Computed values

Within r2SCAN meta-GGA, Cu (fcc) sigma-3 (111)[1-10] symmetric tilt grain boundary containing Mn (substituting for Cu on the boundary plane, one solute atom per 0.66 nm²) (remark: this method missed its lab check) is found to have a segregation energy relative to a substitutional site in bulk Cu (negative = favorable segregation) of 0.03 eV.
Ag at the Cu/TaN coincidence phase boundary, (111) plane of Cu against the N-terminated (0001) plane of WC-type TaN (substituting for Cu 0.8 Å from the interface plane, one solute atom per 0.66 nm², matched at 4:3 surface cells, rotated by 30°, TaN strained by -0.6% and -0.6%) was studied in r2SCAN meta-GGA (remark: not checked against measurements; an idealized interface, with no sites tried inside the TaN), where its segregation energy relative to a substitutional site in bulk Cu (negative = favorable segregation) equals 0.31 eV.
Ti at the Cu(111)/3C-SiC(111) coincidence interface with Si-terminated SiC (substituting for Cu 1.0 Å from the interface plane, one solute atom per 0.72 nm², matched at 13:9 surface cells, rotated by 13.9°, SiC strained by -1.4% and -1.4%) was studied in r2SCAN meta-GGA (remark: not checked against measurements; an idealized interface, with no sites tried inside the SiC), where its segregation energy relative to a substitutional site in bulk Cu (negative = favorable segregation) equals -0.95 eV.
Within r2SCAN meta-GGA, interfacial Cl at coincident Cu(001)/TiN(001) (most stable interstitial site, one solute atom per 0.83 nm², matched at 13:9 surface cells, rotated by 33.7°, TiN strained by 1.5% and 1.5%) (remark: not checked against measurements; an idealized interface, with no sites tried inside the TiN) is found to have a segregation energy relative to a substitutional site in bulk Cu (negative = favorable segregation) of -1.28 eV.